Simulation summary

HSE06 run on Cs2HfBr5I (space group I4mm), -2% biaxial strain in the (110) plane (remark: doubtful) finished: electron band mass = 1.50 m₀
HSE06 run on Tl4MnSnF12 (space group No. 166), at 8 GPa finished: net spin moment = 0.17 μB per atom